First-principles data

Calculations on a shorted metal-ferroelectric-metal structure of Pca2_1 Hf0.5Zr0.5O2(001) with Ti-terminated TiN(111) as top and bottom electrodes (8 cation planes thick, ordered alloy, rock-salt TiN strained to fit the film, abrupt single-domain model, polarization counted from cubic fluorite, with W in place of all the outermost cations and 1 O added for each outermost cation at its top interface, polarized away from the top interface) with r²SCAN+rVV10 (remark: the same calculation in HSE06 missed its lab check; the film became distorted at an interface) yield an electron barrier Φ_e at the interface with negative bound polarization charge of 2.20 eV, an E_C − E_F at the interface that the polarisation points towards of 0.38 eV, a p-type Schottky barrier with polarisation pointing away from the interface of 2.39 eV and an E_F − E_V at the interface that the polarisation points towards of 4.22 eV.

With rev-vdW-DF2, we obtain for scandium replacing one host atom in the outermost plane of the rhodium (100) surface (remark: this method missed its lab check on pure metals) an E_sub (Sc replacing Rh, solid Sc and Rh as references) of -2.77 eV and a segregation energy E_seg with respect to the same type of site at a depth of 3.7 Å (negative if this site is favoured) of -0.84 eV.

Calculations on θ-CuAl2 symmetric tilt grain boundary (112)[1-10] with substitutional Mg on Cu sites (solute concentration per unit boundary area: 1.21 nm⁻²) with r²SCAN + Landauer transport (remark: this method missed its lab check on pure metals' clean boundaries; may include another fault beside the boundary; a lower structure may exist; may not be converged) yield a Δγ_GB (specific resistance change from the clean GB) of 0.005 fΩ m², a Sharvin-corrected specific resistance of 0.593 fΩ m², a 1 − T̄ (T̄ = mean electron transmission probability) of 37.1 % and a ballistic Landauer conductance per unit area of 0.6258 ×10¹⁵ S/m².

With harmonic transition-state theory on optB88-vdW//rev-vdW-DF2, we obtain for the reaction [CH3][N]1[SiH]2[N]([CH3])[C]12[CH3]* → cyclo[C(CH3)(NCH3)N(CH3)SiH]* on Co(0001) (remark: the same calculation in rev-vdW-DF2 missed its lab check on barriers; the path may rise further; it probably has a faster way to split; only an estimate, as no saddle converged; further bonds break past the saddle) a log10 of the rate constant of the forward reaction in s⁻¹ at 200 °C of -1.4, a log10 of the rate constant of the forward reaction in s⁻¹ at 300 °C of 0.5, a log10 of the rate constant of the forward reaction in s⁻¹ at 400 °C of 1.7, a log₁₀ of the backward rate constant k_b (s⁻¹) at 300 °C of 11.2 and a base-10 logarithm of the reactive sticking coefficient at 300 °C of 0.0.

Calculations on Sc diffusion via vacancies in RuTi (Pm-3m, #221) (Ti sublattice, paired with V_Ti, rich limits at the elemental references or the onset of spontaneous vacancy formation, other compounds not considered) with r²SCAN (remark: this method missed its lab check; an upper bound; diffusion in real samples may be far faster) yield a Ru-rich activation energy for diffusion via equilibrium vacancies of 4.81 eV and a Ti-rich activation energy for diffusion via equilibrium vacancies of 6.51 eV.

Calculations on Zn_{Y} in bixbyite Y2O3 (yttrium site having 6 oxygen neighbours, mean distance 2.28 Å, excess of spin-up over spin-down worth 3 μB at charge +2 and 2 μB at charge +1, charge +2 relaxed to a metastable form) with DD-r²SCAN (remark: the same atoms are lower as another defect; such values missed their lab check) yield a relaxation energy in charge state +2, from the equilibrium geometry of charge state +1 of 0.94 eV, a mean number of phonons emitted (Huang–Rhys factor) on relaxing in charge state +2 from the charge +1 geometry of 25, an effective harmonic phonon energy of the q = +2 potential energy curve in the +2/+1 configuration coordinate diagram of 30 meV, a relaxation energy in charge state +1, from the equilibrium geometry of charge state +2 of 1.43 eV, a mean number of phonons emitted (Huang–Rhys factor) on relaxing in charge state +1 from the charge +2 geometry of 36 and an effective harmonic phonon energy of the q = +1 potential energy curve in the +2/+1 configuration coordinate diagram of 36 meV.

Calculations on an uncharged 180° domain wall in an SnS-type monolayer of Sn2STe (Sn and S above, Sn and Te below) (started on a row with a lower metal, two walls per 10 cells) with GGA-PBEsol (remark: not checked against measurements; the wall may be at a saddle, and functionals differ widely) yield a domain wall energy (negative if stripe domains are favored) of 27.87 meV/Å, a wall width w from the largest gradient between rows of 4.9 Å and a ratio of the peak polar displacement between domain walls to that of the monodomain layer of 0.99.

With rev-vdW-DF2, we obtain for an ordered monolayer of the amine C12H27N (R-NH2 → RNH2*, R = dodecyl) on bare WC(0001), ending in W (3.9 molecules per nm², 2 per cell) (remark: not checked against measurements) an average reaction energy per adsorbate (uncoated surface and gas as reference, negative = favourable) of -2.08 eV, a ΔE_rxn per unit area (vs uncoated surface + gas, negative if exothermic) of -8.1 eV/nm² and a work function Φ of the uncoated substrate of 5.16 eV.

Calculations on the aqueous cleavage of the Si-Si bond of Si(OH)3-SiH2PH2 (a cluster model of phosphorus-doped silicon) by HF (plus 3 explicit H2O, etchant conc. 1 M, proceeding associatively) with r²SCAN-D4/SMD//B3LYP-D4 (remark: this method missed its lab check) yield an activation free energy at 25 °C (largest rise from the reactants or any earlier minimum) of 70.0 kJ mol⁻¹ and a log10 of the Eyring rate constant per bond (s⁻¹) at 25 °C and 1 M etchant of 0.5.

With HISS + one-dimensional multiphonon theory with HSE06 coupling, we obtain for a H_{i}-O_{i} pair in c-In2O3 (total magnetic moment 1 μB for q = +2 and 0 μB for q = +1, metastable configuration at q = +1) (remark: the pair isn't bound at some charges; the host also self-traps holes; the repulsion is overstated; such values missed their lab check badly, and real capture can be far faster) a direct MPE hole capture cross section at 300 K (initial charge +1) of 1.5e-20 cm².

With optB88-vdW//rev-vdW-DF2, we obtain for the reaction Hf(NH)Cl2* → HfCl2* + NH* on Hf/N-terminated HfN(100) (remark: this method puts whole depositions too far uphill) a ΔE_r (each adsorbed species calculated separately) of 1.32 eV.

With r²SCAN on r²SCAN+rVV10 geometries, we obtain for a free-standing (101) slab of tetragonal (P42/nmc) HfO2 with 6 cation layers (indexed on a 3.6 × 3.6 × 5.2 Å cell, with 2 H2O taken up on each face, doped with 1 Al for Hf and 1 interstitial H per 45 Å² cell, dopants in the outermost cation layer at the face with the lower vacuum level before doping) (remark: not checked against measurements; the doped film is only metastable; sensitive to the arrangement of H) a doping-induced change in the vacuum-level step (face with the higher undoped vacuum level minus face with the lower) of 0.26 eV.

With ωB97X-D3(BJ), we obtain for the homogeneous gas reaction in which TaHF4 and AlH3 swap ligands to yield TaH2F3 and AlH2F a new Ta–H bond length in the first product of 1.75 Å, a Mayer's bond order for the new tantalum-hydrogen bond in the first-listed product of 0.97, a net atomic charge of Ta in the first product by Hirshfeld partitioning of 0.84 e, a r_Al–F (new bond in product 2) of 1.66 Å, an Al-F Mayer BO (bond formed, product 2) of 1.08 and a Hirshfeld charge of the aluminum atom in the second product of 0.61 e.

Calculations on interstitial H near the interface of orthorhombic HfO2(100) on amorphous SiO2 (1.8 Å into the amorphous SiO2 from interface 1, bonded to 1 O at charge +1, bonded to 1 Si at charge -1) with HSE (remark: one site in one model; a metastable level; the H stays a proton, with its electrons on the stack's own atoms; this method missed its lab check; includes rebonding) yield a vertical 0 → -1 transition level above the valence band maximum of orthorhombic HfO2 of 6.05 eV, an E(q = -1, geometry of q = 0) − E(q = -1, relaxed geometry) of 3.75 eV and a configuration-coordinate difference ΔQ between the 0 and -1 charge states of 9.7 amu^½ Å.

Calculations on gaseous Fe(CO)4(PMe3) (name: tetracarbonyl(trimethylphosphine)iron) with B2GP-PLYP-D3(BJ)//ωB97X-D3(BJ) (remark: not checked against measurements; the double hybrid and the other functionals disagree; spin-contaminated) yield an adiabatic electron affinity (optimised anion fragmented but still loosely held together) of -1.83 eV.

Calculations on Mo(NH3)P(PF3)2* dissociation to MoP(PF3)2* + NH3* on β-Mo2N(001) (Mo/N termination) with rev-vdW-DF2 (remark: this method puts whole depositions too far uphill; the program warned about an electronic state) yield a ΔE_r (each adsorbed species calculated separately) of 0.23 eV.

With r²SCAN+rVV10, we obtain for the band of the Si-O stretch of OH bonded to Hf and Si (one mode per cell) at the reacting site before the step O-Hf(OMe)3* → O-HfH(OMe)2* + H2C=O (earlier: Hf(OMe)4 monomer binds at O-H and loses OMe as MeOH) on (101) surface of α-cristobalite SiO2 with 4.9 Q³ silanols/nm² (cell covering 1.6 square nanometres) (remark: not checked against measurements) an IR intensity per cell with the field normal to the surface of 59 km/mol.

With r²SCAN with half a core hole, we obtain for an O atom (neighbours Ga at 1.86 Å (which has 5 O), Ga at 1.86 Å (3 O), Ga at 2.16 Å (5 O); 3.13 Å from the defect) at an O vacancy (charge 0; the missing O was bonded to 1 In and 2 Ga; nearest metals Ga at 1.4 Å, Ga at 1.5 Å, In at 2.3 Å, In at 3.3 Å and In at 3.7 Å) in amorphous InGaZnO4 (cooled at 270 K/ps) (1 eV broadening, energy scale calibrated to ZnO's measured peak) (remark: not checked against measurements; a learned potential made the glass; includes a lasting rearrangement of the glass) an O K-edge σ_abs at peak 1 of 2 of 0.99 Mb and an O K-edge absorption cross section at the 2nd of 2 peaks of 1.16 Mb.

With HSE, we obtain for Au on Si's site next to Se on Si's site in diamond cubic Si (Fd-3m) (charge 0, spin 1/2, about Cs symmetry, nucleus: Si with 4 Si at 2.36 to 2.37 Å, 3.79 Å from the atom with the most spin, mean of 2 alike) (remark: sensitive to the k-mesh) a Voronoi atomic spin population ρ of 0.044 electrons, a l = 0 projected spin population in the atom's PAW sphere of 0.003 electrons, an atomic p spin population ρ_p (PAW sphere) of 0.009 electrons and a d-projected spin magnetization within the atom's PAW sphere of 0.004 electrons.

Calculations on a Hf_{Al}-Hf_{Al} pair in α-Al2O3 (charge -1, spin 1/2, about Ci symmetry, nucleus: Al with 6 O at 1.85 to 1.99 Å, 3.57 Å from the atom with the most spin, mean of 2 alike) with HSE (remark: the isotropic part lacks core polarization) yield an isotropic ²⁷Al HFCC of 9.13 MHz and a b(²⁷Al) = (A_∥ − A_iso)/2 of 0.58 MHz.

Calculations on HBr adsorbed on bare tetragonal SrTiO3(001), TiO2-ended (coverage 0.83 per nm², intact) with ωB97M-V//r²SCAN+rVV10 (remark: not checked against measurements; the real surface's reconstruction is left out; at best metastable, as a reacted form is lower in r2SCAN+rVV10) yield an adsorption energy E_ads (negative = exothermic) of -0.38 eV.

Calculations on the reaction MoO2(acac)2* → MoO2(CH3C(O)CHC(CH2)O)(acac)* + H* on Mo(321) precovered with 7.8 H per nm² (1.67 nm² cell, acac: acetylacetonate) with harmonic transition-state theory on r²SCAN+rVV10//rev-vdW-DF2 (remark: the same calculation in rev-vdW-DF2 missed its lab check on clean surfaces' barriers; the barrier may be far too high, as the path may not begin at the reactant's lowest pose; may be too fast, as any rise to the separated fragments isn't counted; further bonds break past the saddle) yield a log10 of the rate constant of the forward reaction in s⁻¹ at 200 °C of 4.3, a log10 of the rate constant of the forward reaction in s⁻¹ at 300 °C of 5.9, a log10 of the rate constant of the forward reaction in s⁻¹ at 400 °C of 6.9 and a log10(reaction probability per collision from the gas) at 300 °C, site blocking by the layer ignored of 0.0.

Calculations on the gas-phase dissociative ionization e⁻ + Pt(CO)3(SMe2) → Pt(CO)2(SMe2) + CO⁺ + 2 e⁻ with r²SCAN-D4//ωB97X-D3(BJ) (remark: not checked against measurements) yield a thermodynamic threshold energy at 0 K of 14.75 eV.

Calculations on Ag_{i} in fluorite CaF2 with r²SCAN yield a QTAIM charge of the Ag atom with the defect in the +2 charge state of 1.17 e and a QTAIM charge of the Ag atom with the defect in the +1 charge state of 0.72 e.